First-principles data

Crystal; Space group; System; Method; Remark; Result
4H-carborundum; P63mc; Rh at an interstitial site, 4H polytype, charge +1, spin 1, about C3v symmetry, nucleus: C with 4 Si at 1.88 to 1.90 Å, 5.0 Å from the atom with the most spin, mean of 6 alike; PBEsol on HSE06 geometries; the ground state is unsure; "isotropic HFCC for ¹³C 4.13 MHz; ¹³C anisotropic hyperfine parameter b (A∥ = a + 2b) 0.29 MHz; atomic spin population (Voronoi partitioning) 0.006 electrons"
diamond (carbon); -; substitutional Au atom, charge +2, spin 1/2, about C3v symmetry, nucleus: C with 3 C at 1.48 to 1.51 Å and 1 Au at 1.90 Å, 3.16 Å from the atom with the most spin, mean of 3 alike; r2SCAN on HSE06 geometries; in a test radical the isotropic part was over 25% off the all-electron value; "isotropic HFCC for ¹³C 7.18 MHz; ¹³C anisotropic hyperfine parameter b (A∥ = a + 2b) 5.54 MHz"